DFT results

formula; symmetry; case; method; remark; specific surface energy [J m-2]
RbTbTe₂; R-3m; (10-14) slab; DFT (r2SCAN); -; 0.28
BCo₆Pa₂; Fm-3m; (311) slab; DFT (r2SCAN); -; 2.16
Cs₅Te₃; I4/m; (211) slab; DFT (r2SCAN); perhaps lowered by a distortion; 0.16
BiSe₃Te; P2₁/m; (31-1) slab; r2SCAN+rVV10; perhaps lowered by a distortion; 0.22
Cu3Nb2O8; P-1; (001) surface; DFT (r2SCAN); -; 0.77
rock-salt rubidium bromide; Fm-3m; (210) slab; DFT (r2SCAN); -; 0.19
Cu₃Ni; Pm-3m; (100) slab, non-spin-polarized; DFT (r2SCAN); -; 1.99
BiO₅RbSr₂; Immm; (101) slab; DFT (r2SCAN); -; 0.74
CoNb₄Si; P4/mcc; (112) slab, non-spin-polarized; DFT (r2SCAN); -; 2.60
lead zirconate (PbZrO₃); R-3; (0001) slab; r2SCAN+rVV10; -; 0.18
Ca₂PdZn₂; Immm; (114) slab; DFT (r2SCAN); -; 0.85
RhS₆Ti₃; R-3; (2-1-13) slab; DFT (r2SCAN); -; 0.58
Hf₂N₂S; Immm; (001) slab; r2SCAN+rVV10; may be polar; 2.71
Ba₂CCl₂N₂; C2/m; (001) slab; DFT (r2SCAN); -; 0.22
In₂MgTi; P4/mmm; (212) slab; r2SCAN+rVV10; -; 1.22
NiRh2Se4; C2/m; (311) surface; r2SCAN+rVV10; -; 0.84
Au₆Ca₂Si₃; P-62m; (11-20) slab; DFT (r2SCAN); -; 0.92
Ta3GeC2; P63/mmc; (20-21) surface; DFT (r2SCAN); -; 1.91
RbScTe₃Zn; Cmcm; (011) slab; r2SCAN+rVV10; -; 0.41
CeO₅V₂; Pbam; (100) slab; DFT (r2SCAN); -; 1.31
MnIr2; Immm; (051) surface; DFT (r2SCAN); -; 2.21
Ag₃Sc₅; P4/mmm; (110) slab; DFT (r2SCAN); -; 1.23
Al₆Pd₅; Immm; (100) slab; DFT (r2SCAN); -; 1.38
Hf3SiO8; I-42m; (100) surface; DFT (r2SCAN); -; 1.53